Relaxed structures from a DFT study of a regular Hf-O bond near the interface of monoclinic HfO2(001) on amorphous SiO2

They can include metastable forms and reference structures, such as a clean host or a free molecule. Learned potentials proposed many of the starting structures, and made any amorphous part.

A reaction's end (H2Hf50O178Si39), relaxed in r2SCAN:
269
Lattice="11.4649 0 0 0.1224 11.5557 0 0 0 26.6217" pbc="T T T"
O 10.495 1.841 0.101
O 0.534 4.084 0.054
O 2.883 8.647 0.091
O 7.942 8.847 0.117
O 3.453 11.323 0.09
O 1.177 6.734 0.204
O 6.147 4.167 0.301
O 2.779 2.298 0.511
O 9.649 5.299 0.541
O 0.59 9.313 0.511
O 7.453 0.259 0.621
Hf 5.679 11.41 0.69
O 5.463 7.015 0.762
Hf 3.551 6.785 0.956
Hf 9.999 9.022 0.979
Hf 0.781 2.237 1.223
Hf 7.756 4.498 1.24
Hf 9.125 0.793 1.401
Hf 4.725 3.196 1.387
Hf 0.137 5.587 1.587
Hf 2.409 10.102 1.551
Hf 6.828 7.994 1.683
O 1.192 0.317 1.775
O 8.309 2.694 1.806
O 3.61 4.902 1.751
O 5.858 9.734 1.891
O 10.636 7.36 2.005
O 5.475 1.451 2.362
O 10.133 10.695 2.399
O 0.917 3.776 2.545
O 7.753 6.169 2.466
O 3.294 8.359 2.568
O 10.816 1.752 2.741
O 8.619 8.674 2.727
O 6.297 4.027 2.823
O 1.682 6.278 2.823
O 3.861 10.972 2.777
O 3.548 2.859 3.234
O 10.336 5.122 3.239
O 8.145 0.564 3.285
O 1.251 9.74 3.274
O 5.894 7.586 3.502
Hf 0.216 0.007 3.656
Hf 7.146 2.3 3.688
Hf 2.623 4.623 3.701
Hf 9.499 6.975 3.715
Hf 4.84 9.356 3.751
Hf 3.978 1.058 4.031
Hf 1.777 7.937 4.132
Hf 8.672 10.308 4.099
Hf 10.863 3.358 4.158
Hf 6.323 5.692 4.177
O 1.94 0.792 4.408
O 8.858 3.044 4.506
O 4.326 5.396 4.476
O 6.659 10.036 4.457
O 11.232 7.561 4.567
O 5.87 1.319 5.035
O 10.553 10.554 5.047
O 1.315 3.639 5.103
O 8.227 5.931 5.121
O 3.653 8.251 5.161
O 11.154 1.472 5.34
O 6.604 3.784 5.389
O 2.067 6.081 5.42
O 8.954 8.39 5.378
O 4.377 10.729 5.351
O 3.599 2.046 5.909
O 1.368 8.974 5.925
O 8.284 11.301 5.931
O 10.502 4.382 5.967
O 5.962 6.59 6.06
Hf 1.596 1.738 6.289
Hf 10.855 8.62 6.347
Hf 6.284 10.961 6.3
Hf 8.483 4.057 6.352
Hf 3.932 6.357 6.382
Hf 9.91 0.418 6.713
Hf 5.323 2.749 6.72
Hf 3.112 9.654 6.747
Hf 0.779 5.064 6.791
Hf 7.707 7.346 6.794
O 2.142 11.446 7.042
O 8.973 2.236 7.133
O 4.368 4.532 7.141
O 6.718 9.123 7.102
O 11.32 6.856 7.238
O 10.886 10.276 7.647
O 6.216 1.048 7.66
O 1.658 3.352 7.715
O 8.582 5.651 7.776
O 4.009 7.955 7.771
O 4.785 10.519 7.936
O 0.104 1.29 7.953
O 7.02 3.626 8
O 2.45 5.918 8.047
O 9.355 8.193 8.037
O 8.831 0.081 8.524
O 4.285 2.43 8.547
O 2.011 9.298 8.512
O 11.161 4.707 8.63
O 6.673 7.033 8.691
Hf 7.916 1.872 8.909
Hf 5.671 8.806 8.947
Hf 1.092 11.112 8.881
Hf 3.326 4.207 8.981
Hf 10.235 6.514 9.076
Hf 4.708 0.596 9.29
Hf 0.166 2.892 9.377
Hf 7.106 5.204 9.443
Hf 9.386 9.831 9.36
Hf 2.499 7.554 9.46
O 2.711 0.249 9.671
O 7.397 9.534 9.728
O 9.642 2.437 9.872
O 5.098 4.89 9.864
O 0.534 7.101 9.925
O 11.266 10.124 10.207
O 6.597 0.835 10.256
O 2.03 3.171 10.308
O 8.97 5.38 10.412
O 4.435 7.73 10.398
O 0.464 0.988 10.549
O 7.337 3.29 10.542
O 5.14 10.228 10.517
O 2.833 5.598 10.644
O 9.694 7.916 10.733
O 4.323 1.611 11.08
O 2.116 8.84 11.114
O 8.973 10.952 11.141
O 11.259 3.862 11.268
Hf 2.318 1.203 11.535
O 6.718 6.109 11.526
Hf 9.22 3.62 11.599
Hf 4.712 5.915 11.638
Hf 7.064 10.453 11.608
Hf 0.119 8.249 11.716
Hf 6.136 2.188 11.8
Hf 10.756 11.532 11.836
Hf 3.86 9.462 11.907
Hf 1.56 4.585 12.041
Hf 8.418 7.02 12.379
O 7.532 8.751 12.374
O 3.033 11.14 12.362
O 5.011 3.845 12.495
O 1.468 6.876 12.577
O 11.006 9.832 12.717
O 9.644 1.651 12.803
O 7.214 0.661 12.885
O 2.542 2.881 12.853
O 4.013 7.71 13.013
O 0.702 0.657 13.148
O 7.611 3.067 13.057
O 9.361 4.927 13.101
O 5.465 10.495 13.093
O 10.489 7.066 13.177
O 3.292 5.39 13.28
O 4.779 1.582 13.619
Si 4 3.089 13.55
Si 2.72 6.882 13.599
Si 8.254 1.699 13.655
O 0.487 4.778 13.669
Si 10.595 5.579 13.947
Si 5.035 0.031 14.25
O 1.603 9.821 14.268
O 8.075 6.918 14.359
Si 0.84 11.291 14.467
O 3.885 3.515 15.06
O 2.297 7.399 15.078
O 3.935 11.005 15.093
O 10.794 11.037 15.056
O 8.206 1.669 15.279
O 6.143 0.232 15.398
O 10.408 5.388 15.548
Si 1.597 8.792 15.537
O 8.944 9.13 15.517
O 1.536 0.415 15.713
Si 8.225 7.676 15.757
O 11.506 8.636 15.928
Si 10.338 9.778 15.986
Si 6.892 1.377 16.241
Si 2.904 11.111 16.316
O 5.997 2.731 16.431
O 6.765 7.861 16.404
Si 4.606 3.58 16.49
O 2.419 9.594 16.697
O 4.789 5.155 16.781
O 9.044 6.932 16.976
Si 10.258 5.873 17.08
O 3.527 2.97 17.516
O 10.214 10.311 17.49
O 3.424 0.314 17.576
O 0.165 6.582 17.57
O 7.208 0.781 17.71
O 4.574 7.711 17.655
Si 6.084 8.32 17.778
Si 4.211 6.147 17.93
O 6.311 9.909 17.866
O 2.631 5.981 18.117
O 10.009 4.712 18.229
Si 3.082 1.689 18.377
O 1.507 1.7 18.7
Si 7.03 11.08 18.721
Si 1.216 6.37 18.771
Si 10.061 10.576 19.061
O 6.664 7.7 19.177
O 4.984 5.669 19.267
O 10.736 0.371 19.427
O 8.466 10.676 19.377
O 1.361 7.717 19.633
O 3.989 1.738 19.695
Si 10.714 4.389 19.689
O 0.663 5.182 19.718
Si 0.377 1.466 19.842
O 10.762 9.376 19.902
O 5.949 11.382 19.882
O 11.01 2.835 19.974
Si 6.156 6.444 20.059
O 7.4 5.468 20.331
Si 0.741 8.918 20.49
O 1.83 10.13 20.452
Si 4.824 0.794 20.694
O 9.811 4.87 20.947
O 1.159 0.993 21.205
O 5.843 1.723 21.522
O 5.485 6.842 21.491
O 3.674 0.009 21.564
H 2.429 3.84 21.566
Si 8.34 5.021 21.568
Si 2.193 11.243 21.589
H 2.163 3.205 21.843
O 5.239 4.213 21.98
O 0.554 8.481 22.045
O 7.76 3.598 22.154
Si 6.255 3.013 22.377
Si 5.044 5.714 22.569
O 8.304 6.19 22.716
O 1.714 10.61 23.026
O 3.549 5.845 23.104
Si 0.747 9.33 23.409
O 6.063 2.494 23.909
O 6.001 5.831 23.869
Si 7.394 6.603 24.012
O 10.773 9.805 23.953
O 10.132 0.699 24.327
O 7.116 8.168 24.267
O 11.26 2.98 24.411
O 1.7 4.719 24.368
O 8.278 10.415 24.502
O 3.532 1.433 24.586
Si 3.218 5.191 24.561
O 1.338 8.4 24.592
O 10.691 5.488 24.76
Si 9.808 10.764 24.803
Si 4.806 2.439 24.902
O 4.127 3.894 24.931
Si 0.331 4.362 25.067
Si 11.098 1.608 25.203
O 8.133 6.024 25.339
Si 7.273 9.418 25.303
O 1.129 1.056 25.668
O 3.463 6.237 25.71
O 5.939 10.201 25.723
Si 9.683 6.212 25.789
Si 2.762 1.092 25.976
O 10.14 7.723 26.007
Si 1.384 8.217 26.192
O 5.214 1.835 26.372
O 9.977 10.768 26.422

A reaction's end (H2Hf50O178Si39), relaxed in r2SCAN:
269
Lattice="11.4649 0 0 0.1224 11.5557 0 0 0 26.6217" pbc="T T T"
O 2.828 8.675 0.053
O 7.89 8.738 0.133
O 1.116 6.803 0.206
O 6.214 4.124 0.291
O 3.696 11.33 0.277
O 9.675 5.348 0.468
O 7.477 0.355 0.571
O 0.557 9.38 0.592
O 2.923 2.374 0.674
O 5.384 7.07 0.705
Hf 5.769 11.339 0.824
Hf 3.477 6.787 0.915
Hf 9.965 9.037 1
Hf 0.832 2.19 1.1
Hf 7.825 4.481 1.224
Hf 9.17 0.793 1.368
Hf 4.776 3.233 1.448
Hf 0.14 5.572 1.556
Hf 2.452 10.109 1.574
Hf 6.804 7.908 1.693
O 1.266 0.319 1.817
O 8.389 2.7 1.799
O 3.682 4.943 1.791
O 10.61 7.348 1.983
O 5.956 9.707 1.986
O 5.513 1.444 2.384
O 7.765 6.151 2.446
O 10.155 10.698 2.393
O 0.959 3.759 2.482
O 3.312 8.357 2.554
O 10.852 1.747 2.663
O 8.614 8.67 2.738
O 6.36 4.012 2.829
O 1.693 6.285 2.785
O 3.91 10.938 2.851
O 10.34 5.102 3.195
O 8.148 0.541 3.254
O 3.638 2.89 3.309
O 1.29 9.749 3.3
O 5.885 7.535 3.511
Hf 0.245 0.017 3.645
Hf 7.181 2.278 3.697
Hf 2.637 4.626 3.69
Hf 9.515 6.972 3.706
Hf 4.871 9.332 3.795
Hf 4.005 1.056 4.059
Hf 10.899 3.341 4.106
Hf 1.794 7.933 4.123
Hf 8.687 10.302 4.102
Hf 6.336 5.661 4.197
O 1.97 0.797 4.419
O 8.895 3.02 4.5
O 4.342 5.378 4.505
O 6.684 10.003 4.505
O 11.249 7.557 4.55
O 10.57 10.549 5.04
O 5.901 1.311 5.052
O 1.331 3.626 5.077
O 8.245 5.924 5.111
O 3.666 8.237 5.169
O 11.169 1.468 5.31
O 6.637 3.771 5.398
O 2.079 6.072 5.402
O 8.974 8.381 5.38
O 4.409 10.716 5.391
O 3.625 2.02 5.945
O 10.529 4.386 5.927
O 1.387 8.957 5.928
O 8.305 11.317 5.924
O 5.981 6.583 6.075
Hf 1.614 1.737 6.286
Hf 8.521 4.051 6.344
Hf 10.874 8.621 6.342
Hf 6.308 10.955 6.327
Hf 3.945 6.35 6.386
Hf 9.931 0.417 6.705
Hf 5.348 2.747 6.733
Hf 0.789 5.061 6.775
Hf 7.726 7.342 6.796
Hf 3.126 9.649 6.757
O 2.15 11.439 7.041
O 9.006 2.241 7.141
O 6.748 9.121 7.125
O 4.392 4.529 7.15
O 11.334 6.853 7.229
O 10.903 10.278 7.641
O 6.237 1.048 7.677
O 1.675 3.358 7.703
O 8.603 5.649 7.77
O 4.029 7.954 7.779
O 0.121 1.296 7.943
O 7.046 3.624 8.005
O 2.466 5.92 8.04
O 9.376 8.194 8.039
O 4.806 10.516 7.958
O 8.847 0.081 8.519
O 2.025 9.299 8.518
O 4.309 2.437 8.561
O 11.166 4.704 8.614
O 6.698 7.034 8.7
Hf 7.938 1.874 8.915
Hf 1.107 11.116 8.879
Hf 3.344 4.211 8.981
Hf 5.691 8.805 8.962
Hf 10.253 6.517 9.072
Hf 4.727 0.599 9.3
Hf 0.179 2.898 9.372
Hf 7.123 5.203 9.443
Hf 9.398 9.832 9.361
Hf 2.518 7.555 9.461
O 2.726 0.254 9.673
O 7.413 9.539 9.743
O 9.66 2.438 9.885
O 5.116 4.896 9.87
O 0.55 7.103 9.921
O 11.277 10.131 10.204
O 6.614 0.843 10.267
O 2.041 3.178 10.3
O 8.987 5.387 10.414
O 4.452 7.734 10.407
O 0.478 0.995 10.543
O 7.356 3.296 10.547
O 5.159 10.233 10.534
O 2.849 5.605 10.642
O 9.708 7.925 10.73
O 4.336 1.619 11.085
O 2.132 8.85 11.112
O 8.985 10.966 11.142
O 11.274 3.879 11.262
Hf 2.33 1.213 11.532
O 6.735 6.117 11.535
Hf 9.237 3.636 11.607
Hf 4.729 5.925 11.642
Hf 7.079 10.467 11.62
Hf 0.133 8.262 11.708
Hf 6.15 2.201 11.805
Hf 10.767 11.547 11.832
Hf 3.87 9.474 11.916
Hf 1.572 4.599 12.036
Hf 8.431 7.034 12.384
O 7.551 8.765 12.386
O 3.045 11.153 12.368
O 5.022 3.859 12.5
O 1.48 6.889 12.574
O 11.025 9.847 12.708
O 9.657 1.667 12.809
O 2.55 2.896 12.844
O 7.229 0.678 12.895
O 4.023 7.727 13.024
O 0.715 0.676 13.141
O 7.623 3.086 13.059
O 9.386 4.937 13.12
O 5.477 10.512 13.11
O 10.502 7.085 13.171
O 3.303 5.405 13.283
Si 4.005 3.103 13.549
O 4.784 1.599 13.618
Si 2.728 6.897 13.602
Si 8.266 1.72 13.661
O 0.505 4.792 13.668
Si 10.623 5.606 13.951
Si 5.037 0.054 14.259
O 1.61 9.842 14.269
O 8.079 6.929 14.363
Si 0.842 11.31 14.461
O 10.788 11.056 15.03
O 3.871 3.519 15.06
O 2.293 7.419 15.079
O 3.935 11.033 15.106
O 8.21 1.704 15.285
O 6.139 0.279 15.407
Si 1.596 8.815 15.539
O 8.937 9.143 15.52
O 10.477 5.468 15.561
O 1.526 0.436 15.714
Si 8.216 7.688 15.761
O 11.502 8.665 15.925
Si 10.331 9.805 15.971
Si 6.888 1.43 16.24
Si 2.897 11.139 16.323
O 6.002 2.793 16.424
O 6.757 7.862 16.416
Si 4.597 3.624 16.485
O 2.413 9.62 16.702
O 4.732 5.21 16.754
O 9.024 6.943 16.983
Si 10.27 5.927 17.095
O 3.541 3.007 17.53
O 10.203 10.373 17.463
O 3.411 0.347 17.585
O 4.555 7.765 17.635
O 7.193 0.835 17.712
O 0.117 6.689 17.665
Si 6.072 8.352 17.778
O 6.34 9.936 17.832
Si 4.171 6.207 17.909
O 2.59 6.086 18.121
O 10.033 4.725 18.202
Si 3.088 1.727 18.385
O 1.51 1.76 18.698
Si 7.029 11.115 18.7
Si 1.193 6.428 18.836
Si 10.058 10.62 19.037
O 4.939 5.705 19.239
O 6.599 7.75 19.209
O 10.757 0.395 19.426
O 8.466 10.732 19.363
O 3.996 1.769 19.706
Si 10.714 4.412 19.672
O 0.677 5.176 19.72
Si 0.381 1.508 19.836
O 1.323 7.717 19.79
O 5.928 11.384 19.849
O 10.74 9.399 19.856
O 10.986 2.858 19.981
Si 6.103 6.46 20.056
O 7.361 5.486 20.272
Si 0.681 8.978 20.546
O 1.79 10.172 20.49
Si 4.83 0.798 20.685
O 9.793 4.929 20.902
O 1.181 1.064 21.198
O 5.878 1.676 21.535
Si 8.313 5.057 21.505
O 5.433 6.778 21.511
O 3.678 0.022 21.552
Si 2.193 11.302 21.596
O 5.192 4.13 21.941
O 7.763 3.619 22.077
O 0.39 8.67 22.116
Si 6.285 2.997 22.344
Si 4.994 5.621 22.562
O 8.243 6.225 22.651
O 3.494 5.759 23.101
O 1.724 10.722 23.055
Si 0.629 9.555 23.45
O 5.998 5.664 23.835
O 6.175 2.516 23.903
O 10.735 10.284 23.923
Si 7.335 6.533 23.979
H 0.101 1.032 24.207
O 1.648 4.422 24.282
O 6.872 8.031 24.325
O 10.683 3.267 24.425
O 8.17 10.148 24.446
O 9.208 0.923 24.491
Si 3.123 5.059 24.526
O 3.665 1.365 24.569
O 1.145 8.59 24.637
Si 4.885 2.434 24.838
O 10.865 5.742 24.754
Si 9.526 10.877 24.817
Si 10.511 1.76 24.924
O 4.149 3.853 24.867
Si 0.232 4.395 25.022
H 1.204 0.798 25.06
O 8.203 6.014 25.247
Si 7.154 9.269 25.341
O 3.285 6.087 25.712
Si 9.723 6.311 25.741
O 5.908 10.139 25.824
O 1.555 1.031 25.934
O 10.12 7.837 25.974
Si 3.209 1.167 26.153
Si 1.289 8.301 26.215
O 5.108 1.819 26.373
O 9.849 10.77 26.41
O 10.555 1.763 26.588
O 0.516 4.08 26.613

A reaction's end (H2Hf50O178Si39), relaxed in r2SCAN:
269
Lattice="11.4649 0 0 0.1224 11.5557 0 0 0 26.6217" pbc="T T T"
O 10.473 1.858 0.117
O 0.53 4.094 0.061
O 2.877 8.659 0.062
O 7.948 8.864 0.121
O 1.189 6.725 0.223
O 3.505 11.404 0.163
O 6.171 4.203 0.324
O 9.65 5.312 0.527
O 0.593 9.281 0.531
O 7.479 0.273 0.614
O 2.828 2.364 0.584
O 5.465 7.056 0.731
Hf 5.704 11.428 0.7
Hf 3.56 6.801 0.948
Hf 10.003 9.028 0.993
Hf 0.785 2.251 1.23
Hf 7.782 4.505 1.261
Hf 9.135 0.802 1.419
Hf 4.75 3.224 1.419
Hf 2.415 10.107 1.549
Hf 0.139 5.591 1.598
Hf 6.828 8.007 1.681
O 1.192 0.32 1.765
O 8.315 2.695 1.83
O 3.639 4.936 1.779
O 5.865 9.753 1.899
O 10.631 7.358 2.013
O 5.484 1.454 2.377
O 10.14 10.702 2.411
O 7.753 6.184 2.469
O 0.927 3.789 2.557
O 3.293 8.365 2.555
O 10.827 1.761 2.748
O 8.62 8.681 2.736
O 6.312 4.033 2.844
O 1.674 6.285 2.841
O 3.85 10.968 2.807
O 10.322 5.118 3.238
O 8.146 0.564 3.297
O 3.576 2.881 3.266
O 1.257 9.749 3.274
O 5.884 7.587 3.492
Hf 0.221 0.012 3.661
Hf 7.153 2.303 3.706
Hf 2.628 4.637 3.716
Hf 9.498 6.98 3.722
Hf 4.841 9.363 3.758
Hf 3.982 1.064 4.041
Hf 1.777 7.945 4.134
Hf 8.675 10.31 4.11
Hf 10.869 3.364 4.169
Hf 6.324 5.703 4.185
O 1.942 0.807 4.408
O 8.866 3.042 4.521
O 4.331 5.404 4.494
O 6.66 10.033 4.469
O 11.233 7.565 4.572
O 5.875 1.32 5.05
O 1.319 3.645 5.115
O 8.227 5.936 5.127
O 10.559 10.56 5.054
O 3.652 8.257 5.161
O 11.156 1.476 5.347
O 6.609 3.787 5.402
O 2.071 6.087 5.43
O 8.957 8.394 5.386
O 4.382 10.732 5.365
O 3.603 2.042 5.925
O 1.369 8.979 5.928
O 8.287 11.304 5.939
O 10.505 4.392 5.973
O 5.964 6.603 6.064
Hf 1.599 1.742 6.297
Hf 6.287 10.963 6.311
Hf 8.486 4.059 6.362
Hf 3.935 6.36 6.392
Hf 10.859 8.622 6.354
Hf 9.913 0.421 6.72
Hf 5.326 2.752 6.729
Hf 0.783 5.067 6.8
Hf 7.71 7.35 6.802
Hf 3.114 9.657 6.752
O 2.14 11.447 7.045
O 8.977 2.239 7.142
O 6.724 9.127 7.114
O 4.372 4.535 7.15
O 11.325 6.86 7.246
O 6.219 1.049 7.67
O 1.661 3.353 7.723
O 10.887 10.278 7.653
O 8.583 5.655 7.782
O 4.011 7.959 7.776
O 4.787 10.521 7.945
O 0.106 1.292 7.959
O 7.023 3.628 8.008
O 9.358 8.194 8.045
O 2.452 5.919 8.056
O 8.833 0.082 8.531
O 2.012 9.299 8.518
O 4.289 2.433 8.557
O 11.162 4.708 8.636
O 6.672 7.034 8.697
Hf 7.916 1.872 8.915
Hf 1.093 11.113 8.886
Hf 3.328 4.208 8.989
Hf 5.672 8.807 8.955
Hf 10.237 6.514 9.083
Hf 4.71 0.596 9.297
Hf 0.169 2.893 9.383
Hf 7.105 5.205 9.449
Hf 9.386 9.832 9.366
Hf 2.499 7.556 9.466
O 2.712 0.249 9.676
O 7.399 9.532 9.737
O 9.644 2.435 9.876
O 5.099 4.889 9.872
O 0.536 7.099 9.933
O 11.267 10.124 10.212
O 6.598 0.833 10.264
O 2.032 3.17 10.315
O 8.97 5.378 10.414
O 4.435 7.73 10.404
O 7.337 3.288 10.547
O 5.141 10.227 10.525
O 0.465 0.988 10.555
O 2.834 5.597 10.652
O 9.696 7.913 10.74
O 4.323 1.609 11.087
O 2.116 8.838 11.122
O 8.974 10.95 11.149
O 11.26 3.862 11.272
Hf 2.318 1.201 11.54
O 6.718 6.107 11.529
Hf 9.22 3.615 11.6
Hf 4.712 5.913 11.646
Hf 7.066 10.45 11.616
Hf 0.12 8.244 11.724
Hf 6.138 2.186 11.807
Hf 10.759 11.529 11.841
Hf 3.861 9.459 11.914
Hf 1.561 4.583 12.047
Hf 8.417 7.016 12.381
O 7.533 8.748 12.382
O 3.034 11.138 12.368
O 5.011 3.843 12.502
O 1.468 6.873 12.586
O 11.011 9.829 12.721
O 9.646 1.649 12.805
O 7.217 0.658 12.89
O 2.542 2.878 12.858
O 4.013 7.707 13.019
O 7.613 3.064 13.062
O 9.359 4.928 13.093
O 5.465 10.491 13.1
O 0.704 0.653 13.154
O 10.487 7.064 13.189
O 3.292 5.386 13.289
O 4.782 1.58 13.624
Si 4 3.085 13.555
Si 2.72 6.879 13.607
Si 8.257 1.696 13.657
O 0.485 4.775 13.674
Si 10.59 5.572 13.947
Si 5.036 0.029 14.255
O 1.606 9.816 14.275
O 8.061 6.901 14.358
Si 0.84 11.285 14.472
O 3.88 3.504 15.066
O 2.301 7.396 15.087
O 3.935 11.012 15.102
O 10.792 11.028 15.053
O 8.211 1.665 15.281
O 6.15 0.226 15.398
O 10.381 5.357 15.541
Si 1.601 8.789 15.547
O 8.951 9.107 15.499
O 1.53 0.41 15.721
Si 8.219 7.661 15.752
O 11.512 8.634 15.944
Si 10.334 9.767 15.979
Si 6.897 1.372 16.239
Si 2.902 11.112 16.324
O 5.999 2.723 16.43
O 6.762 7.867 16.4
Si 4.609 3.573 16.491
O 2.425 9.593 16.704
O 4.801 5.149 16.773
O 9.032 6.912 16.973
Si 10.239 5.843 17.072
O 3.533 2.97 17.525
O 0.154 6.54 17.549
O 10.181 10.309 17.476
O 3.419 0.317 17.586
O 4.565 7.703 17.642
O 7.214 0.775 17.707
Si 6.073 8.319 17.772
Si 4.206 6.138 17.916
O 6.293 9.908 17.866
O 2.626 5.957 18.086
O 9.989 4.682 18.221
Si 3.07 1.693 18.381
O 1.489 1.706 18.686
Si 1.209 6.326 18.745
Si 7.022 11.077 18.716
Si 10.044 10.555 19.05
O 6.651 7.697 19.17
O 4.969 5.665 19.259
O 10.733 0.341 19.422
O 8.451 10.663 19.378
O 1.343 7.674 19.605
O 3.958 1.742 19.713
Si 10.702 4.36 19.677
O 0.664 5.132 19.69
Si 0.366 1.445 19.831
O 10.736 9.337 19.871
O 5.944 11.399 19.872
O 10.986 2.805 19.978
Si 6.142 6.438 20.048
O 7.386 5.46 20.313
O 1.8 10.091 20.392
Si 0.715 8.875 20.454
Si 4.804 0.785 20.693
O 9.804 4.865 20.93
O 1.168 0.964 21.18
O 5.806 1.713 21.545
Si 8.332 5.018 21.548
O 5.472 6.837 21.481
Si 2.18 11.19 21.536
O 3.784 11.512 21.531
O 5.234 4.211 21.998
O 0.519 8.42 22.005
O 7.755 3.591 22.13
Si 6.253 3.007 22.378
Si 5.039 5.719 22.57
O 8.294 6.195 22.687
O 1.704 10.516 22.948
O 3.541 5.84 23.105
Si 0.73 9.251 23.376
O 6.097 2.495 23.917
O 6 5.87 23.863
O 10.78 9.772 23.942
Si 7.403 6.627 23.991
O 10.227 0.676 24.334
O 7.144 8.196 24.255
O 11.172 3.033 24.421
O 1.723 4.644 24.37
O 8.309 10.444 24.516
O 3.559 1.462 24.627
Si 3.224 5.181 24.561
O 1.292 8.292 24.565
O 10.741 5.551 24.765
Si 9.851 10.755 24.809
Si 4.848 2.461 24.92
O 4.176 3.917 24.93
Si 0.332 4.381 25.073
Si 11.092 1.664 25.226
H 2.158 10.462 25.161
O 8.157 6.041 25.305
Si 7.293 9.441 25.302
H 1.499 10.673 25.414
O 1.163 1.267 25.746
O 3.443 6.231 25.71
O 5.956 10.225 25.72
Si 9.694 6.236 25.783
Si 2.812 1.176 26.041
O 10.143 7.745 26.018
Si 1.374 8.197 26.182
O 5.25 1.87 26.394
O 10.017 10.764 26.427
